Computed values

crystal; symmetry; case; method; remark; result
Ta2AsPO10; P-4m2; -; r2SCAN+D3(BJ); -; "mean electronic relative permittivity 3.846; long-wavelength refractive index (mean over directions) 1.961; birefringence (extraordinary less ordinary index) 0.048"
ZnHgS2; P3m1; -; SevenNet-l3i5+D3(BJ) (machine-learned potential); -; lowest optical phonon at the zone centre (negative if imaginary) 21.15 cm⁻¹
rhombohedral LuCdPO; R-3m; -; DFT-PBEsol; without LO-TO splitting; top optical phonon 484 cm⁻¹
RbKAuSb; P21/m; -; DFT (LDA); doubtful; hole mass (harmonic mean over directions) 2.064 m_e
rhombohedral Mo2Cr3Fe intermetallic; R-3m; uniaxial strain ε = +1.5% along [11-20]; DFT-HSE06; without LO-TO splitting; top optical phonon 356 cm⁻¹
monoclinic Au2ZnSnSeTe3; Cm; -; optB88-vdW; doubtful: it includes the strain energy of another functional's geometry; energy of formation -0.13 eV per atom
monoclinic NiCu2Sn4 intermetallic; C2/m; uniaxial strain ε = +1% along [001]; r2SCAN+rVV10; -; volume 18.7 Å³ per atom
orthorhombic TaW2Cr intermetallic; Imm2; -; MACE-MPA-0 (machine-learned potential); without LO-TO splitting; top optical phonon 263 cm⁻¹